First-principles data

bare GaN(10-10), Si atom (in C6H16NSi; bonded to 2 H and N, and to N of the surface) of reacted SiH3(NiPr2) (split into C6H16NSi (on Ga and N) and H (on Ga)), coverage 1.01 per nm²; HSE06 ΔSCF on r2SCAN+rVV10 geometries (remark: its lab check passed, but had no case like this; other products may be lower); core-level Si 2p3/2 binding energy (from the vacuum level of the adsorbate-free surface, calibrated to one measured line) 106.30 eV
hydroxylated m-HfO2(-111) slab carrying 2.3 terminal OH and 2.3 bridging OH groups per square nanometre, reaction O-H* + SiH2(NHtBu)2 → O-SiH2(NHtBu)* + tBuNH2 (first ligand exchange), simulation cell of area 1.31 nm²; r2SCAN+rVV10 (remark: not checked against measurements); reaction energy (from the separated reactants to the separated products) -0.46 eV; reaction energy (from the separated reactants to the separated products, at the best site found) -1.76 eV; reaction energy (from the separated reactants to the adsorbed products, before desorption) -1.08 eV; desorption energy of the gaseous product 0.62 eV
clean CoSi2(111) (Si-Co-Si trilayer at the surface) after uptake of 12.8 S/nm², removal of one surface atom as Co(g), cell area 1.10 nm²; RPBE//r2SCAN+rVV10 (remark: not checked against measurements; a rebuilt layer, which a real surface needn't reach; an upper bound); removal energy (at the easiest site found, with any ligands taken from the surface) 5.50 eV
SiH3CH3(ad) → SiH2CH3(ad) + H(ad) on Ni/Si-terminated NiSi(111) precovered with CH2CHCH2 at 1.7 × 10¹⁴ cm⁻², A = 1.16 nm²; harmonic transition-state theory on rev-vdW-DF2 (remark: this method missed its lab check on clean surfaces' barriers); log10 of the forward rate constant in s⁻¹ (200 °C) 11.6; log10 of the forward rate constant in s⁻¹ (300 °C) 11.6; log10 of the forward rate constant in s⁻¹ (400 °C) 11.6; log10 of the backward rate constant in s⁻¹ (300 °C, per site at unit coverages) 2.6; log10 of the reaction probability per collision from the gas (300 °C, if the layer doesn't block it) -0.4
zircon-type ZrSiO4, P-on-Si substitution adjacent to an interstitial H atom, charge -2, atom: P with 1 H at 1.38 Å, 3 O at 1.66 to 1.81 Å and 1 Si at 2.48 Å, part of the defect; r2SCAN ΔSCF (remark: such values missed their lab check, which had only other elements); core-level P 2p binding-energy shift (relative to P on Si's site at charge +1) -4.21 eV; initial-state part of the P 2p shift (relative to P on Si's site at charge +1) -3.53 eV; final-state (screening) part of the P 2p shift (relative to P on Si's site at charge +1) -0.68 eV
4H-silicon carbide, Ga-on-Si substitution adjacent to a S-on-C substitution, lowest-energy configuration for each charge state; r²SCAN (remark: not checked against measurements); lowest principal value of the elastic dipole (positive if it expands the crystal) (charge 0) 17.0 eV; middle principal value of the elastic dipole (positive if it expands the crystal) (charge 0) 20.6 eV; highest principal value of the elastic dipole (positive if it expands the crystal) (charge 0) 22.2 eV
IrAl (CsCl prototype), Σ5 (310)[001] symmetric tilt GB, Zr on Ir site, 0.85 nm² per solute atom; RPBE (remark: not checked against measurements); segregation energy from a substitutional site in bulk IrAl (negative if bound) (most stable site) -2.56 eV
bare Ir(111) substrate, ordered monolayer of the carboxylic acid C12H24O3 (R-COOH → RCOO* + ½ H2, R = 11-hydroxyundecyl), molecules packed at 3.93 per nm², 1 to a cell; rev-vdW-DF2 (remark: this kind of calculation missed its lab check; such tilts were far too large); tilt of the tails from the surface normal 49 degrees
gas-phase dissociative ionization e⁻ + NbCl4(NHMe) → NbCl3(NHMe) + Cl⁺ + 2 e⁻; CCSD(T)//ωB97X-D3(BJ) (remark: not checked against measurements; some of this molecule's thresholds have a large triples correction); thermochemical threshold energy at 0 K 15.98 eV
the gas-phase protolysis MoOCl2I2 + HI → MoOClI3 + HCl; PBE0-D3(BJ)//ωB97X-D3(BJ) (remark: the same calculation in ωB97M-V missed its lab check on activation energies); activation enthalpy at 298 K (from separated reactants, singlet path) 26.8 kJ/mol
amorphous In-Zn oxide (In:Zn = 1:1), O atom (of a hydroxyl; neighbours In at 2.19 Å (which has 5 O), In at 2.27 Å (6 O), In at 2.29 Å (6 O); H at 0.987 Å; 0.99 Å from the defect) at interstitial H (charge +1; as a hydroxyl; nearest metals In at 2.6 Å, In at 2.7 Å, In at 2.8 Å, Zn at 3.0 Å and In at 3.1 Å); HSE06 on r2SCAN geometries (remark: such values missed their lab check; a learned potential made the glass); quadrupole coupling C_Q of ¹⁷O -5.20 MHz; field-gradient asymmetry η 0.44
amorphous phase of La2Hf2O7, reaction Hf-O + HF → Hf-F + H-O of one molecule with one Hf-O bond, one scissile bond (2.27 Å, chosen for a low TS), attacked Hf center bound to 6 O, leaving-group O to 2 Hf and 2 La at 90°, 97° and 171° to the scissile bond; PBE0-D3(BJ) on r2SCAN+rVV10 geometries (remark: a learned potential made the glass; the molecule falls apart with no barrier; the attacked bond doesn't fully break); computed gap of the cell at Γ (in the product) 5.92 eV
WSi2 (space group I4/mmm), Pd on W's site, rich limits set by the pure elements or spontaneous vacancies, ignoring other compounds; r²SCAN (remark: not checked against measurements; may not be converged with the cell's size); solution energy (W-rich, Pd from bulk Pd) 2.08 eV; solution energy (Si-rich, Pd from bulk Pd) 1.14 eV
bare Ru(10-10), ordered monolayer of the thiol C8H18S (R-SH → RS* + ½ H2, R = octyl), 3.49 molecules per nm², 2 per cell; optB88-vdW on rev-vdW-DF2 geometries (remark: this kind of calculation missed its lab check; such changes were mostly too negative; noisy by about 0.05 eV); change in work function on coating -0.89 eV
rutile tin dioxide (space group No. 136), Zn-on-Sn substitution, charge state +2, spin S = 2, roughly C2v local symmetry; r2SCAN on HSE06 geometries (remark: a lower, rearranged state exists); net spin on all the O atoms 4.04 electrons; net spin on all the Sn atoms -0.08 electrons; net spin on all the Zn atoms 0.04 electrons
Si(111) slab bearing a single chemisorbed OH on every top-layer atom, band of the Si-O stretch of OH bonded to Si (4 modes per cell) at the reacting site after the step O-H* + SiMe3(NMe2) → O-SiMe3* + HNMe2, simulation cell of 1.2 nm²; r2SCAN+rVV10 (remark: an idealized termination; the product may have lower forms); mean length of the stretching bonds 1.674 Å; Cartesian force constant between the bond's two atoms (along the bond) 22.3 eV/Å²